First-principles data

1. (010)-oriented monoclinic HfO₂ between two (001)-oriented TiN electrodes with O added at an areal density of 3.7 nm⁻², Hf atom (bonded to 5 O at 1.94 to 2.27 Å and 1 F at 2.20 Å; bonded to the added F; 3.0 Å into the monoclinic HfO2(010) from the electrode's outer plane) at F on O's site (2.0 Å into the monoclinic HfO2(010) from the electrode's outer plane) in a stack: DFT-r2SCAN (remark: one small model of the interface) Bader charge of Hf (ground state) 2.72 e, gain of electrons on the atom with a core hole (in the bands within about 1 eV of the Fermi level) 0.43
2. the transition state for diffusion of F into the Ni/Si-terminated NiSi(111) surface, axes b < a < c, the most weakly bound atom of an adsorbed layer of 10.4 F atoms/nm² (8 per cell), with the others left on the surface, between its most stable site on the surface and that up to 2.15 Å deep: rev-vdW-DF2 (remark: the saddle leads to a state with another adatom moved) vibrational frequency of F in the fixed host (lower of two modes across the path) 196 cm⁻¹
3. single Pt atom on freestanding monolayer 1H-MoS₂ with a top-and-bottom S pair both substituted by O, as-landed position, N_sheet = 81 with PBC: r²SCAN+rVV10 highest filled level relative to the vacuum (on the atom's side) -5.74 eV, lowest empty level relative to the vacuum (on the atom's side) -4.31 eV
4. gas-phase reaction Cu(dmap)2 → Cu(CH3N(CH2)CH2CH(CH3)O) + Hdmap, Hdmap: 1-dimethylamino-2-propanol, dmap: 1-dimethylamino-2-propoxide: PBE0-D3(BJ) (remark: not checked against measurements) reaction enthalpy at 298 K 222.7 kJ/mol, reaction entropy at 298 K and 1 bar 217 J/(mol K)
5. dissociation of adsorbed CH₂CCHCC into adsorbed CHCCHCC and H on the Al/Rh-terminated RhAl(110) surface: r²SCAN+rVV10//rev-vdW-DF2 (remark: not checked against measurements) reaction energy (each species adsorbed separately) -0.23 eV
6. amorphous 1:1:4 indium-gallium-zinc oxide, O atom (neighbours Ga at 1.82 Å (which has 4 O), Zn at 1.97 Å (4 O), In at 2.08 Å (6 O)), pristine structure from quench run 4, 1 eV line broadening, absolute energy scale set by the measured peak of ZnO: r²SCAN with half a core hole (remark: not checked against measurements; a learned potential made the glass) peak cross-section of the O K-edge absorption (1st of 4 peaks) 0.95 Mb, peak cross-section of the O K-edge absorption (2nd of 4 peaks) 1.09 Mb, peak cross-section of the O K-edge absorption (3rd of 4 peaks) 0.65 Mb, peak cross-section of the O K-edge absorption (4th of 4 peaks) 0.47 Mb
7. the reaction SiH2Cl* → SiHCl* + H* on Si-terminated C54-TiSi2(111): rev-vdW-DF2 (remark: this method missed its lab check) activation barrier from the adsorbed reactant 0.21 eV
8. hydroxylated α-cristobalite SiO₂(101) (single silanols, 4.9 OH/nm²), C atom (in C11H13Hf; bonded to H, 2 C and Hf; one of 10 alike) of the adsorbed product of the step O-H* + HfCp2Me2 → O-Hf(C5H5)2Me* + CH4, at a coverage of 0.61/nm²: PBEsol ΔSCF on r²SCAN+rVV10 geometries (remark: not checked against measurements; the product may have lower forms) core-level C 1s binding-energy shift (relative to C bonded to H, 2 C and Hf in gaseous HfCp2Me2) -0.02 eV